Computed values

Q: What does DFT (PBE) give for Cu3Ni (R-3m, #166) (ε_biax = -2% in the (0001) plane)?
A: The density of states within about 0.2 eV of the Fermi level is 0.491 states/eV per atom and the mean Fermi velocity is 5.658 10⁵ m/s.

Q: What does DFT (PBEsol) give for Co2PI (R-3m, #166)?
A: The density of states within about 0.2 eV of the Fermi level is 0.724 states/eV per atom and the mean Fermi velocity is 2.601 10⁵ m/s.

Task: estimate the RPBE result for Co6MoW (P-6m2, #187) (ε_biax = +1% in the (0001) plane).
Answer: density of states within about 0.2 eV of the Fermi level 0.730 states/eV per atom, spin polarisation near the Fermi level -10.69 % and largest spin moment on one atom 0.315 μB

Task: estimate the rev-vdW-DF2 result for PdPtSi2 (Pmc21, #26) (-1% uniaxial strain parallel to [001]).
Answer: density of states within about 0.2 eV of the Fermi level 0.244 states/eV per atom, energy relative to the unstrained cell 0.905 meV/atom and uniaxial stress, positive in tension -1.856 GPa

Task: estimate the DFT (PBE) result for W3NbC4 (Imm2, #44) (ε_biax = -3% in the (100) plane).
Answer: density of states within about 0.2 eV of the Fermi level 0.351 states/eV per atom, energy relative to the unstrained cell 48.58 meV/atom and mean in-plane stress, positive in tension -24.60 GPa

Q: What does PBEsol+SOC give for GeSi3 (R-3m, #166)?
A: The density of states within about 0.2 eV of the Fermi level is 0.451 states/eV per atom and the mean Fermi velocity is 8.315 10⁵ m/s.

Task: estimate the DFT (PBE) result for PbHgSe2 (R-3m) (remark: doubtful).
Answer: density of states within about 0.2 eV of the Fermi level 0.166 states/eV per atom

Q: What does GFN1-xTB (tight binding) give for C7Sn (Cm, #8) (remark: doubtful: it relaxed to a cell whose proportions differ from the given one's by over 8%)?
A: The density of states within about 0.2 eV of the Fermi level is 0.270 states/eV per atom.

Q: What does DFT (PBEsol) give for RuIrO4 (Cmmm) (-2.4% biaxial strain in the (010) plane)?
A: The density of states within about 0.2 eV of the Fermi level is 0.454 states/eV per atom, the energy relative to the unstrained cell is 29.79 meV/atom and the mean in-plane stress, positive in tension is -19.67 GPa.

Task: estimate the DFT-LDA result for CaCu5-type YCu5 (P6/mmm) (-1% biaxial strain in the (0001) plane) (remark: doubtful: the average over energy may be far from the value at the Fermi level itself, and can even change the other way).
Answer: density of states within about 0.2 eV of the Fermi level 0.527 states/eV per atom

Task: estimate the optB88-vdW result for HfTi2SrO6 (P4/mmm, #123).
Answer: density of states within about 0.2 eV of the Fermi level 0.457 states/eV per atom

Task: estimate the rSCAN result for TiCrP (P-62m) (at 15 GPa).
Answer: density of states within about 0.2 eV of the Fermi level 0.452 states/eV per atom

Task: estimate the DFT (PBE) result for CsCl-type RhAl (cell parameters taken from MnRh).
Answer: density of states within about 0.2 eV of the Fermi level 0.302 states/eV per atom, shear modulus (Hill average) 80.77 GPa, Young's modulus (Hill average) 209.1 GPa, elastic constant C11 252.2 GPa, elastic constant C12 127.7 GPa and elastic constant C44 96.19 GPa

Q: What does r²SCAN+rVV10 give for VNb5N3 (Cm, #8)?
A: The density of states within about 0.2 eV of the Fermi level is 0.421 states/eV per atom.

Q: What does DFT-LDA give for Bi2Te3-type In2Te3 (R-3m)?
A: The density of states within about 0.2 eV of the Fermi level is 0.322 states/eV per atom.

Task: estimate the rev-vdW-DF2 result for SnSi3C2Ge2 (Pm, #6) (under 15 GPa pressure).
Answer: density of states within about 0.2 eV of the Fermi level 0.215 states/eV per atom

Q: What does WC give for Pt6GeSi2 (P31m, #157) (ε_biax = +2.25% in the (0001) plane, all other strains zero)?
A: The density of states within about 0.2 eV of the Fermi level is 0.179 states/eV per atom.

Task: estimate the DFT-LDA result for a two-dimensional structure of zirconium ditelluride (biaxial strain ε∥ = +1.5%).
Answer: density of states within about 0.2 eV of the Fermi level 0.324 states/eV per atom and mean in-plane stress, positive in tension 0.734 N/m

Task: estimate the DFT (PBE) result for NbTaZrN3 (Imm2, #44) (+0.5% uniaxial strain parallel to [100]).
Answer: density of states within about 0.2 eV of the Fermi level 0.384 states/eV per atom, energy relative to the unstrained cell 0.310 meV/atom and uniaxial stress, positive in tension 1.759 GPa

Q: What does DFT (PBE) give for Ru4NbTa3 (I4/mmm, #139) (under 12 GPa pressure)?
A: The density of states within about 0.2 eV of the Fermi level is 0.849 states/eV per atom.

Q: What does DFT-LDA give for Ni3Co3Fe2 (Pmmm, #47) (ε_biax = +4.5% in the (001) plane)?
A: The density of states within about 0.2 eV of the Fermi level is 0.958 states/eV per atom, the spin polarisation near the Fermi level is -60.63 % and the largest spin moment on one atom is 2.672 μB.

Task: estimate the DFT-LDA result for NiMnAsBr (P3m1, #156) (under 4 GPa pressure).
Answer: density of states within about 0.2 eV of the Fermi level 0.473 states/eV per atom, mean Fermi velocity 2.888 10⁵ m/s, spin polarisation near the Fermi level 53.91 % and largest spin moment on one atom 3.564 μB

Q: What does DFT (PBE) give for CaCu5-type lanthanum pentanickel (P6/mmm, #191)?
A: The density of states within about 0.2 eV of the Fermi level is 1.075 states/eV per atom, the spin polarisation near the Fermi level is -14.73 % and the largest spin moment on one atom is 0.248 μB.

Q: What does DFT-LDA give for ReMoS4 (Cm, #8)?
A: The density of states within about 0.2 eV of the Fermi level is 0.483 states/eV per atom.